Simulation summary

We ran r2SCAN meta-GGA on an O atom (bonded to 2 In and 2 Zn; 3.71 Å from the defect) at an O vacancy holding one H (charge -1; as H on metal; the missing O was bonded to 1 In, 1 Ga and 1 Zn; nearest metals Zn at 1.6 Å, In at 2.0 Å, Ga at 2.5 Å, Zn at 3.1 Å and Zn at 3.5 Å) in amorphous InGaZnO4 generated with a cooling rate of 270 K/ps (remark: such values missed their lab check; a learned potential made the glass; it may ionize in a larger cell; metals trap two of the electrons, and in HSE06 such forms are almost never as stable as charge +1; includes a lasting rearrangement of the glass) and found that its ¹⁷O quadrupolar coupling constant C_Q is -2.65 MHz and its electric-field-gradient (EFG) asymmetry η is 0.81.